amorphous HfO2 with 6.7 OH per nm², reaction [C4H10O3Si]H* + Hf(NMe2)4 → [C4H10O3Si]Hf(NMe2)3* + HNMe2 (Hf(NMe2)4 = tetrakis(dimethylamido)hafnium) at a full inhibitor layer of butyltrihydroxysilane (bound by Si(nBu)(OH)3 + OH* → SiC4H11O3* + H2O; 4.2 per nm²), 1.19 nm² cell, gas at 10 Pa | transition-state theory on ωB97M-V//r2SCAN+rVV10 (remark: not checked against measurements; one patch of a glass that a learned potential made; the reference layer relaxed to a lower form; with estimated vibrations) | common logarithm of the net per-site reaction rate in s⁻¹ at 150 °C, competition from other reactions ignored: -0.4 | common logarithm of the net per-site reaction rate in s⁻¹ at 250 °C, competition from other reactions ignored: -1.5 | common logarithm of the net per-site reaction rate in s⁻¹ at 350 °C, competition from other reactions ignored: -2.2
methylated amorphous SiO2 (a model of SiOCH), with 2.8 Si-CH3 and 1.4 OH per nm², reaction O-H* + Si(NCO)4 → O-Si(NCO)3* + HNCO, 1.45 nm² cell, gas at 10 Pa | transition-state theory on HSE06-D3(BJ)//r2SCAN+rVV10 (remark: r2SCAN+rVV10 missed its lab check on sticking probabilities; one patch of a glass that a learned potential made; the slab may have a lower form) | common logarithm of the net per-site reaction rate in s⁻¹ at 150 °C, competition from other reactions ignored: -8.1 | common logarithm of the net per-site reaction rate in s⁻¹ at 250 °C, competition from other reactions ignored: -7.1 | common logarithm of the net per-site reaction rate in s⁻¹ at 350 °C, competition from other reactions ignored: -6.4 | common logarithm of the net per-site reaction rate in s⁻¹ at 450 °C, competition from other reactions ignored: -5.9
clean (0001) surface of ruthenium, reaction [C11H26NSi]* + HfCp(NMe2)3 → NMe2* + [C11H26NSi]Hf(C5H5)(NMe2)2* (HfCp(NMe2)3 = (cyclopentadienyl)tris(dimethylamido)hafnium) at a full inhibitor layer of (dimethylamino)dimethyl(octyl)silane (bound by SiMe2(nOct)(NMe2) → SiC12H28N* + ½ H2; 1.9 per nm²), less one molecule per cell,, in-plane cell area 1.57 nm², pressure of the gas 10 Pa | transition-state theory on r2SCAN+rVV10 (remark: not checked against measurements; from a constrained structure, not a true saddle; the final products' energy is unknown; the reference layer relaxed to a lower form; with estimated vibrations) | common logarithm of the net per-site reaction rate in s⁻¹ at 150 °C, competition from other reactions ignored: -29.9 | common logarithm of the net per-site reaction rate in s⁻¹ at 250 °C, competition from other reactions ignored: -24.8 | common logarithm of the net per-site reaction rate in s⁻¹ at 350 °C, competition from other reactions ignored: -21.9
clean (111) surface of copper, reaction Ru(EtCp)2 → C14H17Ru* + H* (by C-H scission; Ru(EtCp)2 = bis(ethylcyclopentadienyl)ruthenium) at a full inhibitor layer of 1,2,4-triazole (bound by triazole → C2H2N3* + ½ H2; 5.4 per nm²), less one molecule per cell,, in-plane cell area 1.48 nm², pressure of the gas 10 Pa | transition-state theory on r2SCAN+rVV10 (remark: not checked against measurements; an unconfirmed saddle; assumes that the H is carried off; the inhibitors move aside, over an unknown barrier; with estimated vibrations) | common logarithm of the net per-site reaction rate in s⁻¹ at 150 °C, competition from other reactions ignored: -14.6 | common logarithm of the net per-site reaction rate in s⁻¹ at 250 °C, competition from other reactions ignored: -11.9 | common logarithm of the net per-site reaction rate in s⁻¹ at 350 °C, competition from other reactions ignored: -10.1
bare Mo(110), reaction Mo(cht)(CO)3 → Mo(cht)(CO)2* + CO* (Mo(cht)(CO)3 = tricarbonyl(cycloheptatriene)molybdenum) at a full inhibitor layer of aniline (bound by aniline → C6H6N* + ½ H2; 2.6 per nm²), 1.54 nm² cell, gas at 10 Pa | transition-state theory on r2SCAN+rVV10 (remark: not checked against measurements; from a constrained structure, not a true saddle; the top is only an upper limit; the top may be a constrained point on the way into the layer; with estimated vibrations) | common logarithm of the net per-site reaction rate in s⁻¹ at 150 °C, competition from other reactions ignored: -25.3 | common logarithm of the net per-site reaction rate in s⁻¹ at 250 °C, competition from other reactions ignored: -21.3 | common logarithm of the net per-site reaction rate in s⁻¹ at 350 °C, competition from other reactions ignored: -18.6
clean (100) surface of TiN, reaction [C4H10Si]H* + Ru(EtCp)2 → [C4H10Si]Ru(EtCp)* + EtCpH (Ru(EtCp)2 = bis(ethylcyclopentadienyl)ruthenium) at a full inhibitor layer of butylsilane (bound by SiH3(nBu) → SiC4H11* + ½ H2; 5.6 per nm²), in-plane cell area 1.78 nm², pressure of the gas 10 Pa | transition-state theory on r2SCAN+rVV10 (remark: not checked against measurements; from a constrained structure, not a true saddle; other bonds change too; the final products' energy is unknown; with estimated vibrations) | common logarithm of the net per-site reaction rate in s⁻¹ at 150 °C, competition from other reactions ignored: -85.6 | common logarithm of the net per-site reaction rate in s⁻¹ at 250 °C, competition from other reactions ignored: -69.4 | common logarithm of the net per-site reaction rate in s⁻¹ at 350 °C, competition from other reactions ignored: -58.4
amorphous Al2O3 with 7.2×10¹⁴ OH/cm², reaction O-H* + WOCl4 → O-WOCl3* + HCl at a full inhibitor layer of aniline (bound by aniline + OH* → C6H6N* + H2O; 4.5 per nm²), less one molecule per cell,, in-plane cell area 1.11 nm², pressure of the gas 10 Pa | transition-state theory on r2SCAN+rVV10 (remark: not checked against measurements; from a constrained structure, not a true saddle; one patch of a glass that a learned potential made; the slab has a lower form; the true top may be higher; with estimated vibrations) | common logarithm of the net per-site reaction rate in s⁻¹ at 250 °C, competition from other reactions ignored: -13.4 | common logarithm of the net per-site reaction rate in s⁻¹ at 400 °C, competition from other reactions ignored: -10.6 | common logarithm of the net per-site reaction rate in s⁻¹ at 550 °C, competition from other reactions ignored: -8.8
clean (110) surface of tungsten, reaction [Cl]* + Hf(NMe2)4 → NMe2* + [Cl]Hf(NMe2)3 (Hf(NMe2)4 = tetrakis(dimethylamido)hafnium) at a full inhibitor layer of dichlorodimethylsilane (bound by SiMe2Cl2 → SiC2H6* + 2 Cl*; 2.0 per nm²), in-plane cell area 1.48 nm², pressure of the gas 10 Pa | transition-state theory on r2SCAN+rVV10 (remark: not checked against measurements; from a constrained structure, not a true saddle; with estimated vibrations) | common logarithm of the net per-site reaction rate in s⁻¹ at 150 °C, competition from other reactions ignored: -6.2 | common logarithm of the net per-site reaction rate in s⁻¹ at 250 °C, competition from other reactions ignored: -6.3 | common logarithm of the net per-site reaction rate in s⁻¹ at 350 °C, competition from other reactions ignored: -6.4
Si(100)(2×1) saturated with one NH2/H pair per dimer (all NH2 on one side of the row), reaction Si-H* + MoOCl4 → Si-MoOCl3* + HCl, in-plane cell area 1.18 nm², pressure of the gas 10 Pa | transition-state theory on HSE06-D3(BJ)//r2SCAN+rVV10 (remark: r2SCAN+rVV10 missed its lab check on sticking probabilities; an electron probably moves on adsorption; with estimated vibrations) | common logarithm of the net per-site reaction rate in s⁻¹ at 150 °C, competition from other reactions ignored: 0.1 | common logarithm of the net per-site reaction rate in s⁻¹ at 250 °C, competition from other reactions ignored: 2.3 | common logarithm of the net per-site reaction rate in s⁻¹ at 350 °C, competition from other reactions ignored: 3.4 | common logarithm of the net per-site reaction rate in s⁻¹ at 450 °C, competition from other reactions ignored: 3.0